First-principles data

IrTl3Na3O8 (space group R-3m) / r2SCAN meta-GGA / plasma frequency ωp: 1.39 eV / √⟨v_F²⟩: 2.02 ×10⁵ m/s / electrical resistivity times electron MFP: 53.2 ×10⁻¹⁶ Ω m² / minimum plasma frequency: 0.19 eV / plasma frequency along the direction where it is highest: 1.69 eV / product of resistivity and electron mean free path along the most favourable axis: 35.7 ×10⁻¹⁶ Ω m²
RuHfB4 (space group Cmmm) / r2SCAN meta-GGA / abs. cross section per particle volume (small sphere in water, 400–700 nm): 12 μm²/μm³ / abs. cross section per particle volume (small sphere in water, 700–1350 nm): 5.2 μm²/μm³